DFT results

Rh2VO6 (space group P321, trigonal) | r2SCAN | n(Rh 4d) per atom summed over filled states 7.1 | centroid of the occupied Rh 4d PDOS (EF = 0) -3.21 eV | n(V 3d) per atom summed over filled states 2.9 | centroid of the occupied V 3d PDOS (EF = 0) -4.47 eV | n(O 2p) per atom summed over filled states 4.8 | centroid of the occupied O 2p PDOS (EF = 0) -4.43 eV
Ti3Fe2Be (space group P4/mmm, tetragonal) | r2SCAN | n(Ti 3d) per atom summed over filled states 2.9 | centroid of the occupied Ti 3d PDOS (EF = 0) -2.25 eV | n(Fe 3d) per atom summed over filled states 6.9 | centroid of the occupied Fe 3d PDOS (EF = 0) -2.13 eV